DFT results

wurtzite Al$_{0.67}$Sc$_{0.33}$N(0001) sandwiched between short-circuited Hf(0001) electrodes, 8 cation planes thick, ordered alloy with zigzag chains of the rarer cation, hcp Hf strained to fit the film, single domain by self-consistent HSE06 on r2SCAN+rVV10 geometries (remark: not checked against measurements; an interface reacted; a band edge is near the Fermi level in r2SCAN+rVV10, so carriers may spill into the film; a hybrid is unreliable in the metal) → out-of-plane electric field in the film (negative if it opposes the polarization) 5.1 MV/cm
bare RuAl(110), N atom (bonded to O, and to Ru of the surface) of intact adsorbed NO, coverage 1.00 per nm² by RPBE ΔSCF on r2SCAN+rVV10 geometries (remark: its lab check passed, but had no case like this; at best metastable, as a reacted form is lower) → core-level N 1s binding energy (from the Fermi level, calibrated to one measured line) 400.24 eV
gaseous MoOCl(NMe2), name: chloro(dimethylamido)oxomolybdenum by binary-encounter-Bethe (BEB) theory on Hartree-Fock orbitals with an ωB97M-V threshold (remark: not checked against measurements; Hartree-Fock's electronic state may differ from DFT's; a ground state's spin is unsure) → total electron-impact ionization cross section at 50 eV 14.4 Å², total electron-impact ionization cross section at 70 eV 15.6 Å², total electron-impact ionization cross section at 100 eV 15.4 Å², total electron-impact ionization cross section at 200 eV 12.6 Å², total electron-impact ionization cross section at 500 eV 7.52 Å², total electron-impact ionization cross section at 1000 eV 4.59 Å²
LaRu4Sb12 (Im-3), r2SCAN structure by LAK → product ρλ of resistivity and mean free path (constant mean free path) 38.0 ×10⁻¹⁶ Ω m²
CO/CoSi$_{2}$(110) with mixed Co/Si termination by optB88-vdW//rev-vdW-DF2 (remark: the same calculation in rev-vdW-DF2 missed its lab check on binding energies) → harmonic free energy of adsorption at 10 Pa (200 °C) -0.55 eV, harmonic free energy of adsorption at 10 Pa (300 °C) -0.32 eV, harmonic free energy of adsorption at 10 Pa (400 °C) -0.10 eV
amorphous GeSe$_{2}$ with one added Co atom, mean over cells' lowest sites by r2SCAN+rVV10 on r2SCAN geometries (remark: not checked against measurements; a learned potential made the glass; the guest binds to a flaw of the glass in some cells; inside a band) → transition level above valence band (+2/+1) -0.03 eV, transition level above valence band (+1/0) -0.03 eV
Cl⁻ + GeCl$_{2}$(O$_{2}$CH) dissociation channel of isolated GeCl$_{3}$(O$_{2}$CH)⁻ by ωB97M-V//ωB97X-D3(BJ) (remark: not checked against measurements) → dissociation energy at 0 K 2.14 eV
macedonite (PTO), Al at an interstitial site ($\mathrm{Al_{i}}$) by HSE06 (remark: a lower state may be missing; this method missed its lab check on levels) → emission width at 300 K (hole capture at charge +2) 0.69 eV
isolated Rh adatom at an In-alloyed A-type step edge on Rh(111) (In in alternate edge sites) by transition-state theory on RPBE with PBEsol's prefactor (remark: the same calculation in r2SCAN+rVV10 missed its lab check on barriers; the added element's arrangement is assumed) → rate per path of hopping on the terrace (25 °C) 9.8e+09 s⁻¹, rate per path of hopping on the terrace (100 °C) 2.9e+10 s⁻¹, rate per path of hopping on the terrace (250 °C) 1e+11 s⁻¹
H interstitial in amorphous InGaZnO$_{4}$, charge 0, with H bonded to Zn at 1.72 Å, In at 2.13 Å, and 2.17 Å from the nearest O by r²SCAN (remark: a learned potential made the glass) → Bader charge of H -0.19 e
face-centred cubic iridium with a clean, flat (511) surface, primitive surface cell by r²SCAN (remark: not checked against measurements) → fraction of electrons reflected into another band 0.41
bare TiN (100) substrate, C atom (bonded to 2 C and N) of intact adsorbed aniline, coverage 0.86 per nm² by PBEsol ΔSCF on r2SCAN+rVV10 geometries (remark: not checked against measurements) → core-level C 1s binding-energy shift (relative to C bonded to N and 2 C in gaseous aniline, after adding the adsorbate-free surface's work function) -2.33 eV
4-layer stack of H-MoTe2 in AbA CaC AbA BaB stacking, sites lettered from the bottom, anions in capitals by HSE06-D3(BJ) on r2SCAN+rVV10 geometries (remark: not checked against measurements) → electrostatic potential step (vacuum above minus below) -1.1 mV, out-of-plane 2D polarization (positive upward) -0.010 pC/m
aqueous half-reaction [Fe(NO3)(H2O)5]²⁺ + e⁻ ⇌ [Fe(NO3)(H2O)5]⁺, ligand, in any protonation state: nitrate by r2SCAN-D4/SMD//B3LYP-D4 with 12 explicit outer waters (remark: the method's mean absolute error on like measurements is 0.30 V) → standard reduction potential vs SHE 0.24 V
amorphous Al$_{2}$O$_{3}$ layer between (001)-oriented TaN electrodes with an additional 4.8 oxygen atoms per square nanometre, O atom (bonded to 3 Al at 1.76 to 1.80 Å; bonded to the added Al; 2.0 Å into the amorphous Al2O3 from the electrode's outer plane) at Al on Ta's site (0.3 Å outside the electrode's outer plane) in a stack by r2SCAN ΔSCF (remark: atoms' shifts narrowly missed their lab check; one small model of the interface; the stack has a lower, rebuilt form; the shift's zero is unsure by a few tenths of an eV) → core-level O 1s binding-energy shift (relative to the mean line 3 to 5.5 Å from the metal in the amorphous Al2O3 without the defect) 0.42 eV
α-aluminum oxide (R$\bar{3}$c), Re on the Al site (ReAl), charge +1, 3 unpaired electrons, no free-carrier scattering, 1e20 defects/cm³, averaged over directions by HSE06 (partly with r2SCAN force constants) + T-matrix and Boltzmann transport (remark: the same calculation in r2SCAN missed its lab check on dopants that give free carriers; leaves out scattering by the defect's spin or reorientation; may not be converged in the phonon mesh) → lattice thermal conductivity at 300 K (with only the defect's mass change) 26.6 W/(m K)
the gas-phase dissociative ionization e⁻ + Ru(CO)2(CNMe) → Ru(CO)(CNMe)⁺ + CO + 2 e⁻, CNMe: methyl isocyanide by ωB97M-V//ωB97X-D3(BJ) (remark: not checked against measurements; unsure, as CCSD(T) disagrees) → thermochemical threshold energy at 0 K 7.87 eV
bare W(110) slab, reaction Mo(cht)(CO)3 → C10H7MoO3* + H* (by C-H scission; Mo(cht)(CO)3 = tricarbonyl(cycloheptatriene)molybdenum) at a full inhibitor layer of 3-hexyne (bound by hexyne → C6H9* + ½ H2; 3.4 per nm²), less one molecule per cell,, 1.48 nm² cell, gas at 10 Pa by transition-state theory on r2SCAN+rVV10 (remark: not checked against measurements; from a constrained structure, not a true saddle; no path to this product was searched; other bonds change too; the top may be a constrained point on the way into the layer; with estimated vibrations) → log10 of the net rate per site in s⁻¹, ignoring competing reactions (150 °C) -6.9, log10 of the net rate per site in s⁻¹, ignoring competing reactions (250 °C) -6.6, log10 of the net rate per site in s⁻¹, ignoring competing reactions (350 °C) -6.2
bare Ru(0001) slab, reaction C2H3O2* → C2H3O* + O* at a full inhibitor layer of acetic acid (bound by AcOH → C2H3O2* + ½ H2; 7.6 per nm²), 1.57 nm² cell by transition-state theory on rev-vdW-DF2//r2SCAN+rVV10 (remark: r2SCAN+rVV10 missed its lab check on layers' densities and losses; other bonds change too) → log10 of the rate constant of the forward reaction in s⁻¹ (250 °C) -12.3
H2 adsorbed on Mo(321) precovered with 10.8 F per nm², 1.11 nm² cell by rev-vdW-DF2 (remark: this method missed its lab check on clean surfaces) → adsorption energy (negative if bound) -0.08 eV
rutile germania (P4$_{2}$/mnm) by r²SCAN → top of the phonon bands (144-site supercell, without LO-TO splitting) 864 cm-1
gaseous HfF2(NH3), name: amminedifluorohafnium by CCSD(T)//ωB97X-D3(BJ) (remark: not checked against measurements; the spin-orbit correction may lower a closed shell slightly too much) → vertical ionization energy 6.48 eV, adiabatic ionization energy 6.12 eV, vertical electron affinity 0.23 eV, adiabatic electron affinity (the anion is in loosely held pieces) 0.14 eV
Ta in place of Hf at the 180° domain wall on (100) in polar orthorhombic (Pca21) HfO2, with the tetragonal pattern kept and the polar layers in register, charge +1, defect at (0, 0, 0) of the non-polar parent's cell, one defect per 51 Å² of wall by r2SCAN on r2SCAN+rVV10 geometries (remark: not checked against measurements; uncorrected for its images' field, which can attract the wall) → size of its energy difference between the two domains 0.004 eV
cubic GaN (gallium(III) nitride) (F$\bar{4}$3m), substitutional Mn on the Ga site at the (111) intrinsic stacking fault, charge -1 by r²SCAN (remark: not checked against measurements) → segregation energy (on the site nearest the fault plane, negative if bound, from the side of the polar fault on which the guest's energy is lower) 0.129 eV, segregation energy (on the lowest site near the fault, negative if bound, from the side of the polar fault on which the guest's energy is lower) -0.006 eV